Simulation summary

Calculations on Mg3TeS2 (Cmc21, orthorhombic) with TPSS (remark: doubtful: it includes the strain energy of another functional's geometry) yield a ΔE_mix vs. P63mc MgTe and P63mc MgS of 17.15 meV per atom. Calculations on ordered MgTe0.5S0.5 (Cm, monoclinic) with revTPSS yield a ΔE_mix vs. P63mc MgTe and P63mc MgS of 50.21 meV per atom.